DFT results

Formula; System; Theory; Remark; Eb = (E_slab + n E_atom − E_cluster/slab)/n [eV]; E_frag (4 + 2 atoms, fragments adsorbed) [eV]
cluster of 6 cobalt atoms on a silanized, (101)-oriented α-cristobalite SiO2 substrate with 2.4 trimethylsilyloxy and 2.4 OH groups per square nanometre; minimum-energy configuration found, non-reacted with the surface; HSE06+D3(BJ)//r2SCAN+rVV10; "the same calculation in r2SCAN+rVV10 missed its lab check; may include a change of the surface itself; an atom lies within the surface; rests on an intact structure that is metastable against reacting with the surface"; 1.73; 1.95
Sb_6 on bare Si(100)-p(2×2) with tilted (buckled) dimers; minimum-energy configuration found, non-reacted with the surface; HSE06+D3(BJ)//r2SCAN+rVV10; the same calculation in r2SCAN+rVV10 missed its lab check; 3.71; -0.10